formula  case  method  remark  core-level C 1s binding energy (from the vacuum level of the adsorbate-free surface, calibrated to one measured line) [eV]
α-cristobalite SiO2(101) with 4.9 single silanols per nm²  C atom (in C6H14NSi; bonded to 3 H and Si; one of 2 alike) of the adsorbed product of the step O-H* + SiMe3(NC4H8) → O-SiMe2(NC4H8)* + CH4, coverage 0.61 per nm²  r2SCAN ΔSCF on r2SCAN+rVV10 geometries  its lab check passed, but had no case like this; the product may have lower forms  289.92